Within PET-OMat-S (machine-learned potential), tetragonal MoNiSi2 (P4/nmm) is found to have an incompressibility of 184 GPa.
Mg3CdSSeTe2 (Cm) (at 3 GPa) was studied in r2SCAN+D3(BJ), where its calculated VBM–CBM gap equals 2.17 eV.
hexagonal zinc sulphide (P6_3mc) (+3% biaxial (0001) strain at constant perpendicular cell length) was studied in HSE06, where its calculated VBM–CBM gap equals 3.01 eV. In the lab, unstrained ZnS (β (cubic)) shows a band gap of 3.6 eV (direct).
monoclinic BaSrTiTe2Se2 (P2_1) was studied in PBEsol, where its formation energy from the elements equals -1.43 eV atom⁻¹.
L12 Fe3Pt was studied in PBEsol, where its average DOS within approximately ±0.4 eV of the Fermi level equals 1.250 states/eV per atom, its spin polarisation near the Fermi level equals -25.74 % and its largest atomic spin magnetic moment equals 2.634 Bohr magnetons. Experimentally, it has an ordered moment of 2.7 μB (ordered fcc, for Fe).
trigonal Ga5AlP2Sb4 (P3m1) was studied in PBEsol, where its incompressibility equals 59 GPa.
half-Heusler TiPtGe (uniaxial strain ε = -1% along [111]) was studied in r²SCAN, where its E(ε) − E(0) equals 1.322 meV per atom and its σ (uniaxial, tension positive) equals -2.294 GPa.
tetragonal WMnCoGa (I4/mmm) was studied in r²SCAN, where its polycrystalline transverse sound velocity equals 2.821 km s⁻¹ and its Debye temperature derived from elastic moduli equals 406.2 K.